Simulation summary

r²SCAN run on Ba-doped tetragonal (P42/nmc) Hf0.5Zr0.5O2 with Ba on 6.25% of cation sites and compensating vacancies on 3.12% of O sites, polar-phase (001) in-plane lattice, ε∥ = +2%, this phase in its lowest-energy epitaxial orientation, single quasirandom Hf15Zr15Ba2O62 supercell (remark: the same calculation in r2SCAN+rVV10 missed its lab check; the tetragonal cell is distorted, and is tetragonal only on average) finished: ΔE relative to the polar Pca2_1 film = 2.9 meV per formula unit
harmonic transition-state theory on optB88-vdW//rev-vdW-DF2 run on reaction Ru(chd)(CO)3* → Ru(cyclo[CH2CHCHCHCHCH])(CO)3* + H* on Ru(10-15), chd: 1,3-cyclohexadiene (remark: the same calculation in rev-vdW-DF2 missed its lab check on barriers; an adsorbate's ring lies on the surface, and has nearly left its metal; the barrier may be far too high, as the path may not begin at the reactant's lowest pose; it probably has a faster way to split) finished: log10 of the reverse rate coefficient in s⁻¹ per surface site at 300 °C, for unit coverages of the reacting species = -6.1
DD-PBE0 on HSE06 geometries run on monoclinic ZrO2 [P21/c], La–vacancy defect pair (LaZr–VO), charge 0, spin 1/2, on the O site with 3 Zr at a mean 2.09 Å, about C1 symmetry, nucleus: La with 7 O at 2.24 to 3.13 Å, part of the defect, 3.38 Å from the atom with the most spin finished: atomic spin population (Voronoi partitioning) = 0.189 electrons
PW6B95-D3(BJ)//ωB97X-D3(BJ) run on ligand redistribution ReF6(g) + SiH2I2(g) → ReF5I(g) + SiH2FI(g) (remark: not checked against measurements; strong spin-orbit coupling is left out) finished: activation enthalpy ΔH‡ at 298 K for the doublet pathway from isolated reactants = 83.4 kJ mol⁻¹
r²SCAN+rVV10//rev-vdW-DF2 run on CH3CH2I* → CH2CH2I* + H* on EtCp-precovered Rh(111) (1.9 EtCp/nm²), in-plane cell area 1.57 nm² (remark: the same calculation in rev-vdW-DF2 missed its lab check on clean surfaces' barriers; the barrier may be too high, as the path starts above the reactants' lowest state; any barrier to entering the layer is left out; only an estimate, as no saddle converged; the slab's lower magnetic state isn't used; a reactant or product has no intact minimum; further bonds break past the saddle) finished: transition-state energy relative to the gas-phase reactant = -0.36 eV
DD-PBE0 on HSE06 geometries run on zinc-blende SiGe, P–Sb defect pair (PGe–SbSi), an ordered alloy, charge +1, spin 1/2, about C3v symmetry, nucleus: Ge with 3 Si at 2.38 to 2.39 Å and 1 Sb at 2.61 Å, 4.43 Å from the atom with the most spin, mean of 3 alike finished: atomic spin population (Voronoi partitioning) = 0.043 electrons
ωB97M-V with measured sublimation enthalpies run on reaction Ni(tmeda)Cl2(g) + SiH4(g) → Ni(s) + tmeda(g) + SiCl2(g) + 2 H2(g), tmeda: tetramethylethylenediamine (remark: this method missed its lab check) finished: change in enthalpy on reaction, ΔH, at 298 K = 1.01 eV
PBEsol on HSE06 geometries run on θ-Al2O3 [C2/m], F–H defect pair (F_O–H_i), charge -1, spin 1/2, on the O site with 3 Al at a mean 1.83 Å, about C1 symmetry, nucleus: Al with 4 O at 1.78 to 1.83 Å, 2.61 Å from the atom with the most spin (remark: this charge is never the stable one) finished: ²⁷Al quadrupolar coupling constant = 3.78 MHz, atomic spin population (Voronoi partitioning) = 0.154 electrons
HSE run on diamond (C), substitutional Ru (RuC), charge -1, spin 1/2, about C3v symmetry, nucleus: C with 4 C at 1.50 to 1.56 Å and 1 Ru at 2.47 Å, 2.47 Å from the atom with the most spin, mean of 3 alike finished: smallest-magnitude principal value of the ¹³C hyperfine tensor = -9.02 MHz, ¹³C hyperfine tensor eigenvalue with the second-largest absolute value = -9.52 MHz, principal ¹³C hyperfine coupling constant of largest magnitude = -11.4 MHz, core spin-polarisation contribution to the ¹³C Fermi contact term = 1.56 MHz
binary-encounter-Bethe (BEB) theory on G0W0 levels//ωB97X-D3(BJ) run on gaseous RuCl2(CO)3, name: tricarbonyldichlororuthenium (remark: not checked against measurements) finished: kiz (Maxwellian, Te = 2 eV) = 5.4e-16 m³/s, kiz (Maxwellian, Te = 3 eV) = 4.3e-15 m³/s, kiz (Maxwellian, Te = 5 eV) = 2.8e-14 m³/s, kiz (Maxwellian, Te = 10 eV) = 1.4e-13 m³/s
transition-state theory with Eckart tunneling on ωB97M-V//ωB97X-D3(BJ) run on ligand redistribution SiBr4(g) + AlI3(g) → SiBr3I(g) + AlBrI2(g) (remark: not checked against measurements) finished: log10(k∞/k_coll) at 100 °C = -15.9, log10(k∞/k_coll) at 200 °C = -13.8, log10(k∞/k_coll) at 300 °C = -12.5, log10(k∞/k_coll) at 400 °C = -11.5
r²SCAN ΔSCF on r²SCAN+rVV10 geometries run on bare Pd(111), surface Pd atom (bonded to H and 9 Pd; level with the adsorbate-free surface's top heavy atom; one of 8 alike) beside reacted Si2H6 (split into 2 × SiH (on Pd) and 4 × H (on Pd)), coverage 0.95 per nm² (remark: its lab check passed, but had no case like this; other products may be lower) finished: Pd 3d5/2 binding energy (referenced to the Fermi level, calibrated to one measured line) = 335.11 eV, Pd 3d5/2 binding energy shift relative to the substrate peak = 0.03 eV, Pd 3d5/2 initial-state shift vs. the substrate line = -0.26 eV, final-state term of ΔEB(Pd 3d5/2) relative to the substrate peak = 0.29 eV
GGA-PBEsol run on intergranular diffusion of Si along the Σ5 (310)[001] symmetrical tilt boundary in fcc Al (remark: the same calculation in r2SCAN missed its lab check) finished: energy of substitutional Si relative to the lowest-energy Si configuration there = 0.00 eV, ΔE(Si_Al–V_Al) vs. the lowest-energy Si configuration there = 0.50 eV, ΔE of the Si interstitial or interstitialcy vs. the most stable Si configuration there = 0.11 eV
optB88-vdW//rev-vdW-DF2 run on Al(CH3)3(a) → Al(CH3)2(a) + CH3(a) on Mo(110) precovered with 2.9 × 10¹⁴ (CH3)3CN/cm², in-plane cell area 1.75 nm² (remark: the same calculation in rev-vdW-DF2 missed its lab check on clean surfaces' barriers; any barrier to entering the layer is left out) finished: transition-state energy relative to the gas-phase reactant = -0.48 eV
HSE06+D3(BJ) run on V_O near the a-SiO2/1L-MoS2 interface, within non-crystalline SiO2, 1.8 Å from interface no. 1 (remark: one site in one model; includes a wider rearrangement of the stack; this method missed its lab check) finished: Et − EV (+2/0, ML MoS2) = 0.52 eV
DD-PBE0 on HSE06 geometries run on alpha-quartz SiO2 [P3221], N–Na defect pair (N_O–Na_i), charge -1, spin 1/2, about C1 symmetry, nucleus: Na with 3 O at 2.25 to 2.27 Å and 1 N at 2.28 Å, part of the defect, 2.8 Å from the atom with the most spin (remark: this charge is never the stable one; the isotropic part lacks core polarization) finished: a_iso(²³Na) = 99.8 MHz, axial component (A∥ − A_iso)/2 of the sodium-23 hyperfine tensor = 8.32 MHz
rev-vdW-DF2 run on CH2OH/D0_23-ZrAl3(110) (Al-terminated) finished: shortest C-Al distance (adsorbate C, surface Al) = 2.05 Å, shortest O-Al distance (adsorbate O, surface Al) = 1.93 Å, length of the C–H bond in the adsorbed state = 1.10 Å, length of the C–O bond in the adsorbed state = 1.50 Å, length of the O–H bond in the adsorbed state = 0.98 Å
LC-ωPBE-D3(BJ)/SMD//B3LYP-D4 run on aqueous cleavage of the Si-O bond of SiF3-OSiH3 (a cluster model of SiO2) by water (helped by acetic acid), with 3 extra explicit water molecules and 1 M etchant, via an associative route (remark: this method missed its lab check; no saddle was found, so a constrained structure stands in for it) finished: Gibbs free energy of the first transition state (Si-O bond formation) relative to the separated reactants at 25 °C = 28.0 kJ mol⁻¹
LC-ωPBE run on trivalent Si center back-bonded to two Si atoms and one O atom near the Si(001)/Al2O3 interface, 0.6 Å into the Si from interface 2, the lower (001) face of Si against Al2O3, total charge 0, reaction: Si• + HCl → Si-Cl + H (remark: one path at one site in one model; the released atom ends up bonded, not free; an end point may not be fully relaxed; more than one step, with one saddle converged; not checked against measurements) finished: transition-state energy relative to the isolated neutral dangling bond and gas-phase HCl = 1.03 eV
rev-vdW-DF2 run on the reaction SiHCl3* → SiHCl2* + Cl* on Ni/Si-terminated NiSi(111) precovered with 1.9 (Cp) per nm², 1.54 nm² cell (remark: this method missed its lab check on clean surfaces' barriers; the surface itself rearranges; the layer rearranges into a higher form than its reference, and a lower one may exist; a lower path, on which other bonds change too, may exist; the saddle is mainly another motion than the bond's breaking) finished: activation barrier relative to the adsorbed reactant = 1.00 eV, reverse reaction barrier with respect to separately adsorbed products = 2.61 eV, transition-state energy relative to the gas-phase reactant = 0.51 eV
RPBE run on isolated Zn adatom on Ag(111) at an A step (square microfacet) (remark: the same calculation in r2SCAN+rVV10 missed its lab check on barriers) finished: hopping activation energy on the upper side of the step, on the terrace = 0.046 eV, activation energy for adatom hopping along the foot of the step = 0.227 eV, step-down diffusion barrier via the hopping mechanism, relative to the upper-edge site = 0.053 eV, ESB for a descending hop (descent transition state relative to terrace transition state) = 0.003 eV, Ea for step descent by exchange (initial state at the upper step edge) = 0.190 eV, Ehrlich-Schwoebel (ES) barrier, exchange mechanism, as descent saddle minus terrace saddle = 0.140 eV
RPBE//r²SCAN+rVV10 run on F-terminated m-ZrO2(-111) (18.0 F nm⁻²), reaction ZrI2* + F* + HI(g) → ZrI3* + HF(g) at a top Zr atom (originally bonded to 6 F; already out on the surface, 6.4 Å from its lattice site), rebuilt surface, 1.33 nm² simulation cell (remark: not checked against measurements; a state may be metastable; the surface has many rebuilt forms, and lower ones may exist; the surface is metastable, as it has a lower form) finished: reaction energy of the ligand's uptake = 0.54 eV
HSE run on N DB with two Si back bonds near the Si3N4/Al0.25Ga0.75N interfaces on the polar faces, 4.8 Å into the amorphous Si3N4 from interface 2, the N face, (000-1), of Al0.25Ga0.75N against Si3N4, total charge 0, reaction: N-H + H′2 → N-H′ + HH′ (remark: one path at one site in one model; more than one step, with one saddle converged; HSE06 and r2SCAN have different tops; not checked against measurements) finished: energy of the activated complex (ref. charge-neutral passivated site alone and free H2) = 1.63 eV
r²SCAN run on Al3Ru2 [I4/mmm], vacancy-assisted Mo migration, replacing aluminum, with an aluminum-site vacancy as its partner (remark: not checked against measurements; activation energies built on it missed their lab check) finished: migration energy in the (001) plane = 1.18 eV, upper limit on the migration energy for diffusion in all three dimensions = 3.99 eV, maximum saddle-point energy of the dopant-moving jumps, with the lowest dopant–vacancy pair as zero = 1.18 eV